Task: estimate the TASK on r2SCAN geometries result for R3m-structured InGaZnO4 with 4.9×10²⁰ Si atoms per cubic centimeter in place of 4% of its Ga atoms (crystal with Ga and Zn in separate layers, periodic array of neutral dopants, at the undoped r2SCAN lattice, no spin-orbit coupling) (remark: not checked against measurements).
Answer: Fermi level above the conduction band edge 0.716 eV

Q: What does HSE06 ΔSCF on r2SCAN geometries give for F on O's site next to Ga on Zr's site in monoclinic ZrO2 (space group P21/c) (charge 0, on the O site with 3 Zr at 2.05 to 2.16 Å, atom: F with 2 Zr at 2.19 to 2.26 Å, 1 Ga at 2.32 Å and 5 O at 2.59 to 2.80 Å, part of the defect) (remark: such values missed their lab check, which had only other elements)?
A: The core-level F 1s binding-energy shift (relative to F on O's site at charge +1) is -1.02 eV.

Task: estimate the HSE06 hybrid DFT result for O on N's site next to Si on Al's site in wurtzite AlN (space group P63mc) (charge +1, spin 1/2, about Cs symmetry, nucleus: N with 1 Si at 1.78 Å and 3 Al at 1.92 to 1.95 Å, 1.78 Å from the atom with the most spin, mean of 2 alike) (remark: this charge is never the stable one).
Answer: principal ¹⁴N hyperfine value (smallest in size) 19.8 MHz, principal ¹⁴N hyperfine value (middle in size) 20.1 MHz, principal ¹⁴N hyperfine value (largest in size) 28.5 MHz and core-polarization part of the isotropic ¹⁴N hyperfine coupling -2.24 MHz

Q: What does DD-PBE0 on HSE06 geometries give for a substitutional niobium atom in diamond (C) (charge -1, spin 1, about Td symmetry, nucleus: C with 4 C at 1.54 to 1.56 Å, 2.96 Å from the atom with the most spin, mean of 12 alike)?
A: The isotropic ¹³C hyperfine coupling a is 1.54 MHz, the axial ¹³C hyperfine coupling b (A∥ = a + 2b) is 0.58 MHz and the net spin on the atom (in its Voronoi cell) is 0.007 electrons.

Q: What does HSE06 on r2SCAN geometries give for a Zn atom (bonded to 4 O at 1.93 to 2.10 Å) in amorphous Ga-Zn mixed oxide with a molar Ga-to-Zn ratio of 2:1 (defect-free, quenched sample 7) (remark: such values missed their lab check; a learned potential made the glass)?
A: The quadrupole coupling C_Q of ⁶⁷Zn is -20.0 MHz.

Task: estimate the r2SCAN meta-GGA result for an O atom (bonded to 1 In, 1 Ga and 1 Zn; 2.83 Å from the defect) at an O vacancy holding one H (charge -1; as H on metal; the missing O was bonded to 1 In, 1 Ga and 1 Zn; nearest metals Zn at 1.5 Å, Ga at 1.8 Å, In at 2.0 Å, Ga at 2.7 Å and Zn at 3.5 Å) in amorphous In-Ga-Zn oxide (In:Ga:Zn = 2:1:1) (remark: not checked against measurements; a learned potential made the glass; the structure isn't a minimum in HSE06; it may ionize in a larger cell; metals trap two of the electrons, and in HSE06 such forms are almost never as stable as charge +1; without the cell's charged background, about 0.2 eV higher per unit of positive charge; with the core hole its sign may differ).
Answer: initial-state O 1s binding-energy shift (relative to its element's mean in the defect-free film) -0.16 eV and initial-state O 1s binding-energy shift (relative to the same atom without the defect) 0.06 eV

Q: What does optB88-vdW//rev-vdW-DF2 give for the elementary step CH3OH* → CH3O* + H* on F-covered Mo(321) with 10.8 preadsorbed F atoms per nm² (1.11 nm² cell) (remark: not checked against measurements)?
A: The reaction energy (each species adsorbed separately) is -0.82 eV.

Q: What does HSE06 on r2SCAN geometries give for an O atom (bonded to 2 In, 1 Ga and 1 Zn; 3.42 Å from the defect) at an O vacancy with one H 3.9 Å away (charge +1; as H on metal; the missing O was bonded to 1 In and 3 Zn; the metals nearest to the vacant site are Zn at 2.0 Å, Zn at 2.1 Å, Zn at 2.4 Å, In at 2.5 Å and In at 3.0 Å) in amorphous In-Ga-Zn oxide (In:Ga:Zn = 3:1:1) (remark: such values missed their lab check; a learned potential made the glass)?
A: The quadrupole coupling C_Q of ¹⁷O is 2.51 MHz.

Q: What does LAK with a full core hole on r2SCAN geometries give for an O atom (neighbours Zn at 1.88 Å (which has 4 O), Zn at 1.98 Å (4 O), Zn at 2.12 Å (4 O), In at 2.30 Å (6 O)) in amorphous In-Zn mixed oxide with a molar In-to-Zn ratio of 1:5 (defect-free, quenched sample 3, 1 eV broadening, energy scale calibrated to ZnO's measured peak) (remark: such values missed their lab check; a learned potential made the glass)?
A: The onset of the O K-edge absorption (where the cross-section reaches 0.25 Mb) is 531.38 eV, the centroid of the O K-edge absorption (over 528 to 548 eV) is 538.55 eV, the peak energy of the O K-edge absorption (1st of 3 peaks) is 534.1 eV, the peak energy of the O K-edge absorption (2nd of 3 peaks) is 536.8 eV and the peak energy of the O K-edge absorption (3rd of 3 peaks) is 541.1 eV.

Task: estimate the HSE06 hybrid DFT result for Mg on In's site next to N on O's site in bixbyite In2O3 (space group Ia-3) (charge +1, spin 1/2, on the In site with 6 O at a mean 2.19 Å, about C1 symmetry, nucleus: In with 5 O at 2.16 to 2.20 Å and 1 N at 2.27 Å, 2.27 Å from the atom with the most spin) (remark: the isotropic part lacks core polarization).
Answer: isotropic ¹¹⁵In hyperfine coupling a -114 MHz and axial ¹¹⁵In hyperfine coupling b (A∥ = a + 2b) 3.56 MHz

Task: estimate the rev-vdW-DF2 result for the transition state for diffusion of F into the Ru/Si-terminated CsCl-type RuSi(110) surface (the most weakly bound atom of an adsorbed layer of 9.6 F atoms/nm² (7 per cell), with the others left on the surface, between its most stable site up to 2.15 Å deep and that 2.15 to 4.3 Å deep) (remark: the saddle leads to a state with a displaced host atom).
Answer: height of F above the clean surface's top atoms -1.56 Å, distance from F to the nearest Si 1.67 Å, distance from F to the nearest other F of the layer 3.18 Å and Bader charge of F -0.90 e

Q: What does DFT (PBEsol) give for substitutional Tl at the Σ9 (221)[1-10] symmetric tilt grain boundary of fcc Au (one Tl atom per 0.51 nm² of boundary, pulled along its normal at 0 K with the lateral lattice held, 76-site bicrystal 5.8 Å across at its narrowest with boundaries 13 Å apart) (remark: not checked against measurements)?
A: The change in the ideal tensile strength from the clean boundary's is -22.5 %.

Task: estimate the r2SCAN+rVV10//rev-vdW-DF2 result for the reaction SiH3CH2CHCH2* → CH2CHCH2* + SiH3* on Ni/Si-terminated NiSi(010) (axes b < a < c) (remark: the same calculation in rev-vdW-DF2 missed its lab check; a much lower path may exist).
Answer: activation barrier from the adsorbed reactant 1.69 eV and energy of the transition state relative to the gas-phase reactant -1.50 eV

Q: What does rev-vdW-DF2 give for C* on W(100) (1.2 C atoms/nm², most stable site)?
A: The vibrational frequency of C in the fixed host (lowest of three modes) is 514 cm⁻¹, the vibrational frequency of C in the fixed host (middle of three modes) is 517 cm⁻¹ and the vibrational frequency of C in the fixed host (highest of three modes) is 566 cm⁻¹.

Task: estimate the HSE06//r2SCAN+rVV10 result for the removal of one surface atom as GeH2(g) on Ge(111), each top Ge atom capped by one H, after adsorption of 9.6 H nm⁻² (1.25 nm² cell) (remark: not checked against measurements; a rebuilt layer, which a real surface needn't reach; an upper bound).
Answer: removal energy (at the easiest site found, with any ligands taken from the surface) 2.05 eV

Q: What does r2SCAN meta-GGA give for a pair made of a substitutional strontium impurity at the hafnium site and a substitutional tantalum impurity at the hafnium site in ZrHfO4 (space group Pc) (an ordered alloy, in its lowest form at each charge) (remark: its two charges lie on unlike sites or axes; not checked against measurements)?
A: The transition level above valence band (-1/-2) is 4.29 eV, the pressure coefficient of the transition level's height above the valence band (-1/-2) is 16 meV/GPa and the pressure coefficient of the transition level's depth below the conduction band (-1/-2) is -3 meV/GPa.

Q: What does r2SCAN ΔSCF give for an O atom (neighbours Ga at 1.85 Å (which has 4 O), Zn at 2.07 Å (5 O), In at 2.12 Å (4 O); 3.01 Å from the defect) at an O vacancy (charge 0; the missing O was bonded to 3 In and 1 Ga; nearest metals Ga at 1.7 Å, In at 1.9 Å, In at 2.4 Å, In at 2.9 Å and In at 3.5 Å) in amorphous InGaZnO_x (In/Ga/Zn molar ratio 10/1/1) (remark: not checked against measurements; a learned potential made the glass)?
A: The core-level O 1s binding-energy shift (relative to its element's mean in the defect-free film) is 0.46 eV.

Task: estimate the G0W0@ωB97X-D3(BJ)//ωB97X-D3(BJ) result for gaseous Ru(vtms)(CO)4 (name: tetracarbonyl(vinyltrimethylsilane)ruthenium) (remark: not checked against measurements).
Answer: binding energy of occupied level 13 (counted from the highest, with levels of like energy grouped) 15.0 eV, binding energy of occupied level 14 (counted from the highest, with levels of like energy grouped) 15.4 eV, binding energy of occupied level 15 (counted from the highest, with levels of like energy grouped) 15.7 eV, binding energy of occupied level 16 (counted from the highest, with levels of like energy grouped) 15.7 eV, binding energy of occupied level 17 (counted from the highest, with levels of like energy grouped) 16.0 eV and binding energy of occupied level 18 (counted from the highest, with levels of like energy grouped) 16.4 eV

Task: estimate the r2SCAN molecular dynamics result for the recoil ejection of Al from the surface of initially bare Al(111), then modified (added O: 4.8 per nm²) (kick along the outward normal to the Al atom, which has 8 Al-Al and 2 Al-O bonds to the surface and lies 0.70 Å below the highest atom, 0.83 nm² cell at 0 K, one trajectory after a recoil of 6.754 eV).
Answer: kinetic energy of the Al along the normal (at 66.42 fs) 1.53 eV, kinetic energy of the Al along the normal (at 83.76 fs) 0.93 eV, kinetic energy of the Al along the normal (at 104.76 fs) 0.62 eV and kinetic energy of the Al along the normal (at 128.76 fs) 0.46 eV

Task: estimate the DFT-LDA result for La+Ta co-substituted ZrO2 with the tetragonal P42/nmc structure (cation-site fractions: 6.25% La, 6.25% Ta) (clamped to the polar phase's (001) plane at -2% biaxial strain, in its own lowest orientation, one quasi-random Zr28La2Ta2O64 cell) (remark: the same calculation in r2SCAN+rVV10 missed its lab check).
Answer: energy relative to the polar Pca21 film -23.7 meV per formula unit

Q: What does HSE06 hybrid DFT give for a pair made of a substitutional carbon impurity at the boron site and an interstitial hydrogen atom in BN (space group F-43m) (charge +1, spin 1/2, about C3v symmetry, nucleus: N with 1 C at 1.44 Å and 3 B at 1.57 to 1.62 Å, 1.44 Å from the atom with the most spin, mean of 3 alike)?
A: The isotropic ¹⁴N hyperfine coupling a is -3.17 MHz, the axial ¹⁴N hyperfine coupling b (A∥ = a + 2b) is 2.39 MHz, the quadrupole coupling eQVzz/h of ¹⁴N is 2.74 MHz, the field-gradient asymmetry η is 0.16, the net spin on the atom (in its Voronoi cell) is 0.023 electrons and the net s spin on the atom (in its PAW sphere) is -0.001 electrons.

Q: What does PBE0-D3(BJ) on r2SCAN+rVV10 geometries give for the reaction Hf-O + HBr → Hf-Br + H-O of one molecule with one Hf-O bond in Hf2Si2O5N2 in non-crystalline form (at one 2.24 Å bond picked for a low product, with the attacked Hf bonded to 6 O, and the leaving O to 1 Si and 2 Hf at angles of 98° and 142° to the bond) (remark: the same calculation in r2SCAN+rVV10 missed its lab check on reaction energies; a learned potential made the glass; other bonds change too; the search is unsure in glasses with a metal; the molecule splits at another bond first)?
A: The reaction energy (from the free gas and the empty glass, negative if favourable) is -1.47 eV.

Q: What does r2SCAN+rVV10 give for the reaction H2S(g) → SH* + H* (dissociative adsorption; SH goes to the Ga atom and H to the P atom) at the two atoms of one dimer (bare Ga and bare P) on clean GaP(001)-2×4 with mixed dimers (2.36 nm² cell) (remark: this method missed its lab check on barriers)?
A: The activation barrier (from the adsorbed state) is 0.27 eV, the transition-state energy (relative to the separated reactants) is -0.31 eV and the reverse barrier is 0.99 eV.

Task: estimate the ωB97X-D3(BJ) result for the gas-phase abstraction ScCp2Cl + CH3 → ScCp2 + CH3Cl.
Answer: activation entropy at 298 K and 1 bar (from separated reactants, doublet path) -140.7 J/(mol K) and zero-point contribution to the activation enthalpy (from separated reactants, doublet path) 11.5 kJ/mol

Task: estimate the B3LYP-D4/C-PCM result for HF2⁻-induced splitting of GaCl2(H2O)-OGa(OH)2(H2O) (Ga2O3 model cluster) at its Ga–O bond under aqueous conditions (3 further explicit waters, etchant at 1 mol/L, a path on which the metal first binds the new group) (remark: this method missed its lab check; another path, with a much lower barrier, may be taken instead; the metal has fewer neighbors than in many solids, so may react far more easily than its film; the metal may hold too few waters; ωB97M-V's barriers on metals are below measured ones; forms with a further bridge, which can be much lower, were left out).
Answer: Gibbs energy rise at 25 °C (between the two points that set ωB97M-V's barrier) 28.8 kJ/mol

Q: What does ωB97M-V/SMD//B3LYP-D4 give for germanium-silicon bond oxidation by an aqueous etchant of H2O2 plus HCl in the GeH2(OH)-SiH3 cluster used to model SiGe (3 further explicit waters, etchant at 1 mol/L, its parts already together, multistep oxidation) (remark: this method missed its lab check; no saddle was found, so a constrained structure stands in for it)?
A: The Gibbs energy of the second transition state relative to the separated reactants (Ge-Si breaks, 25 °C) is 61.6 kJ/mol.

Q: What does rev-vdW-DF2 give for the reaction SiHCl3* → SiCl3* + H* on Si-terminated Mo3Si(110) precovered with 16.3 O per nm² (1.35 nm² cell) (remark: this method missed its lab check on clean surfaces' barriers; the surface itself rearranges; counts from the reactant's rearranged layer; the top may be too high, as its layer is in a higher form than the reactant's; the search may have missed a lower arrangement of the layer; may include a further rebuilding of the surface; only an estimate, as no saddle converged)?
A: The energy of the transition state relative to the gas-phase reactant is 0.81 eV.

Q: What does r2SCAN on HSE06 geometries give for a substitutional ruthenium impurity at the zinc site in zincite (ZnO) (charge 0, spin 2, about Cs symmetry, nucleus: Zn with 4 O at 1.96 to 1.97 Å, 3.15 Å from the atom with the most spin, mean of 2 alike)?
A: The quadrupole coupling eQVzz/h of ⁶⁷Zn is -4.30 MHz and the net spin on the atom (in its Voronoi cell) is 0.013 electrons.

Task: estimate the B3LYP-D4/C-PCM result for the second transition state in the aqueous cleavage of the Si-O bond of Si(OH)F2-OH by water (3 further explicit waters, in pure water, associative path; at this point: H transfer).
Answer: Si-O distance (bond to the leaving group) 1.673 Å and magnitude of the imaginary frequency 538 cm-1

Q: What does transition-state theory on r2SCAN+rVV10 give for one N2 molecule in TiSi2O6 in non-crystalline form (at one cell's bottleneck, in a ring of 2 Ti, 4 Si and 6 O atoms, centred 1.89 Å from the nearest atom of the undisturbed glass, closest contact N to O 2.52 Å) (remark: not checked against measurements; a learned potential made the glass; uncertain by an order of magnitude or more; a real film may be far more permeable)?
A: The log10 of the permeability in mol/(m s Pa) (that cell's, dilute gas, 25 °C) is -33.8, the log10 of the permeability in mol/(m s Pa) (that cell's, dilute gas, 200 °C) is -27.0, the log10 of the permeability in mol/(m s Pa) (that cell's, dilute gas, 400 °C) is -23.5 and the log10 of the permeability in mol/(m s Pa) (that cell's, dilute gas, 900 °C) is -19.8.

Task: estimate the HSE06 hybrid DFT result for an interstitial fluorine atom in Zn3MgSe4 (space group P-43m) (an ordered alloy) (remark: a lower state may be missing; the host's gap may be too narrow; this method missed its lab check).
Answer: transition level above valence band (+1/-1) 0.62 eV and transition level below conduction band (+1/-1) 2.02 eV

Task: estimate the r2SCAN+rVV10//rev-vdW-DF2 result for the reaction Al(CH3CH(CH2)CH3)2(iPr-amd)* → Al(CH3CH(CH2)CH3)(iPr-amd)* + CH3CH(CH2)CH3* on Al-terminated Ni2Al3(10-11) (iPr-amd: N,N'-diisopropylacetamidinate) (remark: the same calculation in rev-vdW-DF2 missed its lab check).
Answer: activation barrier from the adsorbed reactant 0.69 eV and energy of the transition state relative to the gas-phase reactant -1.06 eV